Computed values

CsHgPuS3 (Cmcm) by r2SCAN+rVV10 -> magnetization 0.34 T
PbVI4 (C2/m) by r2SCAN+U+rVV10 -> magnetization 0.15 T
Na2AgPuI6 (R3) by r2SCAN+U -> magnetization 0.15 T
Y5PtSb2 (Pnma) by r2SCAN+rVV10 -> magnetization 0.058 T, spin polarization of the density of states at the Fermi level 24 %